## orthorhombic titanium molybdenum phosphide (TiMoP) (Pmmn)
PBEsol results
bulk modulus: 206 GPa

## Cu2Au7 (P-31m)
EAM (force field) results
bulk modulus: 162 GPa

## hexagonal Zr3PdCu2Al3 intermetallic (P-62m)
PBEsol results
bulk modulus: 138 GPa

## MnNb (Pm-3m)
PET-OMAD-S (machine-learned potential) results
bulk modulus: 216 GPa